Calculated properties

We ran RPBE on S replacing Si at the Σ3 (112)[11̄0] symmetrical tilt grain boundary in C1 CoSi₂ (area per solute atom of 1.04 nm²) (remark: not checked against measurements; the fracture surfaces are metastable) and found that its Rice-Wang embrittlement energy per solute atom, signed negative for embrittlers and positive for cohesion enhancers, solute not redistributed after cleavage is -1.35 eV. We ran DFT (PBEsol) on C at the Ir(111)/α-quartz SiO₂(0001) coincidence interface with O-terminated SiO₂ (0.83 nm² of interface per solute atom, surface cell ratio 13:4, relative rotation 13.9°, residual SiO₂ strain -0.4% / -0.4%) (remark: the same calculation in r2SCAN missed its lab check; an idealized interface, with no sites tried inside the SiO2; the partner has distorted; a lower, rearranged form isn't counted; the fracture surfaces are metastable; the bare oxygen-rich face may have a lower form) and found that its change in ideal work of separation per segregant atom, Rice-Wang thermodynamic model, segregant on the Ir fracture surface (negative if embrittling) is -0.17 eV. We ran DFT (r2SCAN) on Si solute atom in the [001]-tilt Σ5 (310) symmetric grain boundary of bcc W (area per solute atom of 0.79 nm²) (remark: only its sign was checked against measurements) and found that its free-surface minus interface segregation energy per solute atom (Rice-Wang, negative = embrittling), with the most stable site on either fracture surface is -1.63 eV and its segregation-induced change in ideal work of fracture per unit area, solute at its most stable site on either fracture surface is -0.33 J m⁻². We ran DFT (PBEsol) on Mg substituting for Ti at the (011) twin boundary in C54 TiSi2 (one solute atom per 1.13 nm², with a the shortest axis and c the longest) (remark: not checked against measurements; the fracture surfaces are metastable) and found that its free-surface minus interface segregation energy per solute atom (Rice-Wang, negative = embrittling), with the most stable site on either fracture surface is -2.01 eV. When Si at the Ir/TaN coincidence phase boundary, (111) plane of Ir against the Ta-terminated (0001) plane of WC-type TaN (1.02 nm² of interface per solute atom, surface cell ratio 16:13, relative rotation 13.9°, residual TaN strain 2.7% / 2.7%) is calculated with DFT (r2SCAN) (remark: this method missed its lab check; an idealized interface, with no sites tried inside the TaN; the host has moments that may be an artifact; the conductor would break within itself first), the change in Griffith work of interfacial separation per solute atom (Rice-Wang, negative if embrittling), solute on the TaN fracture surface is -0.34 eV and the areal change in work of separation caused by the solute (negative if embrittling), solute on the TaN fracture surface is -0.05 J m⁻². When O-doped Ir(111)/bilayer graphene coincidence interface (solute coverage of one atom per 0.83 nm², surface unit cells matched 13:16, relative rotation 13.9°, -0.5% and -0.5% strain on graphene) is calculated with r²SCAN+rVV10 (remark: the same calculation in r2SCAN missed its lab check; an idealized interface, with no sites tried inside the graphene), the change in ideal work of separation per segregant atom, Rice-Wang thermodynamic model, segregant on the Ir fracture surface (negative if embrittling) is -0.25 eV and the W_sep(segregated) − W_sep(clean), solute on the Ir free surface is -0.05 J m⁻². When Co solute atom in the [001]-tilt Σ5 (310) symmetric grain boundary of bcc Nb (area per solute atom of 0.86 nm²) is calculated with RPBE (remark: only its sign in r2SCAN was checked against measurements; the two sides sheared, so it depends on the coverage), the free-surface minus interface segregation energy per solute atom (Rice-Wang, negative = embrittling), with the most stable site on either fracture surface is 0.73 eV. When Te solute at the Σ9(221)[11̄0] STGB in fcc Cu (area per solute atom of 0.77 nm²) is calculated with DFT (PBEsol) (remark: only its sign in r2SCAN was checked against measurements), the Rice-Wang embrittlement energy per solute atom, signed negative for embrittlers and positive for cohesion enhancers, solute not redistributed after cleavage is -2.36 eV. We ran DFT (PBEsol) on Mo Σ7 (321)[1̄11] symmetric tilt GB (bcc) containing B (area per solute atom of 0.93 nm²) (remark: only its sign in r2SCAN was checked against measurements) and found that its Rice-Wang embrittlement energy per solute atom, signed negative for embrittlers and positive for cohesion enhancers, solute not redistributed after cleavage is 0.82 eV. When cobalt segregated at the Cu(111)∥C-terminated 3C-SiC(1̄1̄1̄) coincidence interface (0.72 nm² of interface per solute atom, surface cell ratio 13:9, relative rotation 13.9°, residual SiC strain -1.4% / -1.4%) is calculated with DFT (r2SCAN) (remark: this method missed its lab check; an idealized interface, with no sites tried inside the SiC; may not be fully relaxed), the change in ideal work of separation per segregant atom, Rice-Wang thermodynamic model, segregant on the Cu fracture surface (negative if embrittling) is 0.23 eV and the W_sep(segregated) − W_sep(clean), solute on the Cu free surface is 0.05 J m⁻². We ran DFT (PBEsol) on B interstitial at the coincidence-site-lattice interface between tetragonal MoSi₂(110) and N-terminated TiN(111) (0.71 nm² of interface per solute atom, surface cell ratio 4:9, relative rotation 0.1°, residual TiN strain 0.9% / 0.6%) (remark: the same calculation in r2SCAN missed its lab check; an idealized interface, with no sites tried inside the TiN; the fracture surfaces are metastable) and found that its change in Griffith work of interfacial separation per solute atom (Rice-Wang, negative if embrittling), solute on the TiN fracture surface is -1.44 eV. We ran DFT (r2SCAN) on P segregated at the Σ3 (112)[11̄0] symmetric tilt grain boundary in fcc Ir (area per solute atom of 0.72 nm²) (remark: only its sign was checked against measurements) and found that its Rice-Wang embrittlement energy per solute atom, signed negative for embrittlers and positive for cohesion enhancers, solute not redistributed after cleavage is -2.58 eV and its change in work of separation per area, solute retained at the site exposed by cleavage is -0.57 J m⁻². We ran DFT (r2SCAN) on Ta at the coincidence interface of Mo(110) with β-Si3N4(0001) (one solute atom per 1.05 nm², matched at 15:2 surface cells, rotated by 19.5°, Si3N4 strained by 3.6% and 1.5%) (remark: this method missed its lab check; an idealized interface, with no sites tried inside the Si3N4) and found that its change in ideal work of separation per segregant atom, Rice-Wang thermodynamic model, segregant on the Mo fracture surface (negative if embrittling) is 0.43 eV and its W_sep(segregated) − W_sep(clean), solute on the Mo free surface is 0.07 J m⁻². When O at the coincidence interface of Cu(001) with TiN(001) (one solute atom per 0.83 nm², matched at 13:9 surface cells, rotated by 33.7°, TiN strained by 1.5% and 1.5%) is calculated with RPBE (remark: the same calculation in r2SCAN missed its lab check; an idealized interface, with no sites tried inside the TiN), the change in ideal work of separation per segregant atom, Rice-Wang thermodynamic model, segregant on the Cu fracture surface (negative if embrittling) is -0.67 eV. When interstitial H at the coincidence interface of C54 TiSi2(001) with Ru(0001) (one solute atom per 0.79 nm², matched at 1:3 surface cells, rotated by 29.9°, Ru strained by 2% and 1.4%, with a the shortest axis and c the longest) is calculated with RPBE (remark: the same calculation in r2SCAN missed its lab check; an idealized interface, with no sites tried inside the Ru; the conductor would break within itself first), the change in ideal work of separation per segregant atom, Rice-Wang thermodynamic model, segregant on the Ru fracture surface (negative if embrittling) is -1.01 eV. When B interstitial at the coincidence-site-lattice interface between NiAl(110) and O-terminated α-SiO₂(0001) (quartz) (1.74 nm² of interface per solute atom, surface cell ratio 15:8, relative rotation 30°, residual SiO₂ strain 2.9% / 0.8%) is calculated with DFT (PBEsol) (remark: the same calculation in r2SCAN missed its lab check; an idealized interface, with no sites tried inside the SiO2; the partner has distorted; the fracture surfaces are metastable; the conductor would break within itself first; the bare oxygen-rich face may have a lower form), the change in Griffith work of interfacial separation per solute atom (Rice-Wang, negative if embrittling), solute on the NiAl fracture surface is 0.04 eV. We ran DFT (r2SCAN) on N at the coincidence interface of Mo(110) with TiN(001) (one solute atom per 0.84 nm², matched at 12:10 surface cells, rotated by 26.2°, TiN strained by -1.9% and -4.1%) (remark: this method missed its lab check; an idealized interface, with no sites tried inside the TiN; the fracture surfaces are metastable) and found that its change in ideal work of separation per segregant atom, Rice-Wang thermodynamic model, segregant on the Mo fracture surface (negative if embrittling) is -0.29 eV and its W_sep(segregated) − W_sep(clean), solute on the Mo free surface is -0.06 J m⁻². When hcp Ru Σ7 (0001) twist grain boundary containing Cu (area per solute atom of 1.33 nm²) is calculated with DFT (PBEsol) (remark: only its sign in r2SCAN was checked against measurements), the free-surface minus interface segregation energy per solute atom (Rice-Wang, negative = embrittling), with the most stable site on either fracture surface is -0.31 eV. When P substituting for Ni at the coincidence interface of NiAl(110) with Ta-terminated WC-type TaN(0001) (1.51 nm² of interface per solute atom, surface cell ratio 13:20, relative rotation 16.1°, residual TaN strain 1.5% / -0.6%) is calculated with DFT (r2SCAN) (remark: this method missed its lab check; an idealized interface, with no sites tried inside the TaN; the host has moments that may be an artifact; the conductor would break within itself first), the change in Griffith work of interfacial separation per solute atom (Rice-Wang, negative if embrittling), solute on the NiAl fracture surface is 0.08 eV and the areal change in work of separation caused by the solute (negative if embrittling), solute on the NiAl fracture surface is 0.01 J m⁻². When interstitial H at the coincidence interface of Si-terminated CoSi2(111) with two sheets of graphene (solute coverage of one atom per 1.10 nm², surface unit cells matched 3:7, relative rotation 10.9°, 0.1% and 0.1% strain on graphene) is calculated with RPBE+D4 (remark: the same calculation in r2SCAN missed its lab check; an idealized interface, with no sites tried inside the graphene), the change in Griffith work of interfacial separation per solute atom (Rice-Wang, negative if embrittling), solute on the CoSi₂ fracture surface is -0.01 eV. When Ag_Ru at the Σ5 (310)[001] STGB of CsCl-type RuAl (area per solute atom of 0.84 nm²) is calculated with RPBE (remark: not checked against measurements), the free-surface minus interface segregation energy per solute atom (Rice-Wang, negative = embrittling), with the most stable site on either fracture surface is -1.08 eV. We ran RPBE on Zn at the Cu/β-Si₃N₄ coincidence phase boundary, (111) plane of Cu against (0001) plane of β-Si₃N₄ (0.50 nm² of interface per solute atom, surface cell ratio 9:1, relative rotation 0°, residual Si₃N₄ strain -0.3% / -0.3%) (remark: the same calculation in r2SCAN missed its lab check; an idealized interface, with no sites tried inside the Si3N4; the conductor would break within itself first; the fracture surfaces are metastable; includes a transfer of charge that parted faces wouldn't have) and found that its change in Griffith work of interfacial separation per solute atom (Rice-Wang, negative if embrittling), solute on the Si₃N₄ fracture surface is 0.01 eV. We ran DFT (r2SCAN) on Si_Cu at the (101)[010] symmetric tilt grain boundary in θ-CuAl₂ (area per solute atom of 0.92 nm²) (remark: not checked against measurements; a lower structure of the clean boundary exists) and found that its free-surface minus interface segregation energy per solute atom (Rice-Wang, negative = embrittling), with the most stable site on either fracture surface is -0.69 eV, its segregation-induced change in ideal work of fracture per unit area, solute at its most stable site on either fracture surface is -0.12 J m⁻² and its surface segregation energy from a substitutional site in bulk CuAl₂, solute at its most stable site on either fracture surface (negative if bound) is -0.61 eV. We ran RPBE on interstitial C at the coincidence interface of Si-terminated CoSi2(111) with bcc Ta(110) (areal solute density 1/1.22 nm⁻², commensurate 5:8 surface cells, θ = 24.7°, ε(Ta) = 0.5%, -1.5%) (remark: the same calculation in r2SCAN missed its lab check; an idealized interface, with no sites tried inside the Ta; the conductor would break within itself first) and found that its change in ideal work of separation per segregant atom, Rice-Wang thermodynamic model, segregant on the Ta fracture surface (negative if embrittling) is -0.68 eV.